Computed values

## ZrTaFe$_{7}$ (space group Cm)
PBEsol results
ΔH$_{f}$: -0.2 eV/atom

## Ta$_{2}$BSe$_{2}$ (space group R$\bar{3}$m)
RPA@r²SCAN results
ΔH$_{f}$: -0.9 eV/atom

## SiMnSe$_{4}$ (space group C2/m)
r2SCAN results
remark: doubtful: it includes the strain energy of another functional's geometry
ΔH$_{f}$: -0.5 eV/atom

## CaInI3 (space group Cmcm)
r²SCAN+rVV10 results
ΔH$_{f}$: -1.5 eV/atom